Crystal; Space group; System; Theory; Result; lab value
tetragonal Mn-Fe-Ni-Ga compound Mn6Fe3NiGa2; #119; -; DFT-r2SCAN; formation energy from the elements -0.10 eV per atom; -
monoclinic Sr2(CN2)Cl2; #12; -; DFT-r2SCAN; formation energy from the elements -1.82 eV per atom; -
trigonal CdHfN2 (cadmium hafnium nitride); #156; -; r2SCAN+rVV10; formation energy from the elements -1.02 eV per atom; -
monoclinic Rb6(O2)Br4; #15; -; r2SCAN+rVV10; magnetic moment per atom 0.00 μB per atom; -
tetragonal Cs3Na2Cl5 (cesium sodium chloride); #123; -; DFT-HSE06; computed minimum direct band gap 5.84 eV; -
monoclinic KBaRuO4 (potassium barium ruthenium oxide); #12; -; DFT-r2SCAN; magnetic moment per atom 0.00 μB per atom; -
orthorhombic MoF4 (molybdenum fluoride); #70; non-spin-polarized; r2SCAN+rVV10; "density 5.02 g/cm^3; cohesion energy 4.35 eV per atom; density of states at the Fermi energy 0.599 per eV per atom"; MoF4 (phase not stated): cohesive energy = 4.4 eV per atom (heats of formation)
CdAl2GeN4; Cmc21; -; DFT-r2SCAN; formation energy from the elements -0.79 eV per atom; -
rhombohedral Zn3As2 (zinc arsenide); #160; -; DFT-r2SCAN; "density 5.67 g/cm^3; ΔE vs. competing phases 41 meV per atom; cohesion energy 2.21 eV per atom; density of states at the Fermi energy 0.08 per eV per atom"; Zn3As2 (tetragonal): density = 5.528 g/cm³
Rb2AuBi; Cmcm; -; DFT-r2SCAN; magnetic moment per atom 0.00 μB per atom; -
FePd2Se2; Ibam; -; DFT-r2SCAN; formation energy from the elements -0.26 eV per atom; -
Ac2SeS2; P-3m1; -; r2SCAN+D4; magnetic moment per atom 0.00 μB per atom; -
tetragonal Th2Te (thorium telluride); #129; -; r2SCAN+rVV10; formation energy from the elements -0.67 eV per atom; -
tetragonal Cd2VO4 (cadmium vanadium oxide); #138; -; r2SCAN+U; "density 6.79 g/cm^3; ΔE vs. competing phases 87 meV per atom"; -
rhombohedral Li-Ba-Mg compound LiBa2Mg3; #166; -; DFT-r2SCAN; magnetic moment per atom 0.00 μB per atom; -
rhombohedral RhTe6Cl3; #167; -; r2SCAN+D4; cell volume per atom 29.4 Å³ per atom; -
TaVNi2B6; Amm2; -; DFT-r2SCAN; bulk modulus B_0 266 GPa; -
TlCoMn3O8; R3m; -; r2SCAN+rVV10; "elastic shear modulus 32 GPa; Young's modulus E 82 GPa"; -
orthorhombic Y-Ru compound Y3Ru; #62; -; DFT-r2SCAN; cell volume per atom 26.9 Å³ per atom; -
tetragonal Ti-Zn compound TiZn; #123; -; r2SCAN+rVV10; cell volume per atom 15.2 Å³ per atom; -
monoclinic H2BrClO5; #8; -; r2SCAN+D4; cell volume per atom 14.5 Å³ per atom; -
monoclinic Zr4Se9S3; #6; -; r2SCAN+rVV10; magnetic moment per atom 0.00 μB per atom; -
trigonal LaFe2O6 (lanthanum iron oxide); #162; -; DFT-r2SCAN; "density 5.35 g/cm^3; ΔE vs. competing phases -33 meV per atom; cohesion energy 5.43 eV per atom"; -
orthorhombic MnMoN2 (manganese molybdenum nitride); #57; -; DFT-r2SCAN; "noncollinear stabilization energy relative to the most stable collinear configuration 0.0 meV per magnetic atom; noncollinear stabilization energy with the crystal structure held fixed 0.0 meV per magnetic atom; E(lowest coplanar or collinear) − E(noncoplanar) 0.0 meV per magnetic atom; energy gain ΔE of the lowest spin order identified, collinear or noncollinear, vs. the candidate's own order 0.0 meV per magnetic atom; net magnetisation per magnetic atom with non-collinear spins allowed 0.00 μ_B; magnetisation with non-collinear order allowed 0.00 T"; -